Calculated properties

## hydroxylated (010) surface of β-Ga₂O₃ with terminal and bridging OH densities of 5.8 and 5.8 nm⁻², respectively, reaction O-InMe(dmp)* + H2O → O-In(OH)(dmp)* + CH4 (co-reactant's ligand exchange; following O-H* + InMe2(dmp) → O-InMe(dmp)* + CH4; the grafted In is bonded to two OH of the surface; dmp = 3-dimethylaminopropyl), surface cell area 1.37 nm²
r2SCAN+rVV10 results
length of the new In-O bond in the product: 2.12 Å
length of the new H-O bond in the product: 1.06 Å

## hydroxylated m-ZrO₂(001) (7.5 bridging OH nm⁻²), reaction O-H* + InMe3 → O-InMe2* + CH4 (first ligand exchange), 1.07 nm² surface cell
r2SCAN+rVV10 results
length of the new In-O bond in the product: 2.15 Å